Sn3Hf4 (P6/mmm) | PBE | computed band-gap energy: 0.00 eV
SrCdSi3 (I4mm) | PBEsol | density of states N(E) averaged over approximately E_F ± 0.2 eV: 0.308 states/eV per atom
AlGa4P5 (R3m), (11-20) surface plane, 3.9-Å-thick slab | HSE03 | E_vac − E_CBM: 3.60 eV
GaIn2S4 (P3m1), sheet, 2 ML | LDA (remark: doubtful) | work function Φ: 4.13 eV